According to PBEsol, Si2CGe (Fmm2) has an electronic density of states near the Fermi level (within about 0.2 eV) of 0.076 states/eV per atom.